First-principles data

PET-OMat-S (machine-learned potential) gives Co1 Ir2 Si6 (Immm) a bulk elastic modulus of 162 GPa.

MACE-MPA-0 (machine-learned potential) predicts that Ga3 In1 O8 Zn2 (R$\bar{3}$m) has a bulk elastic modulus of 159 GPa.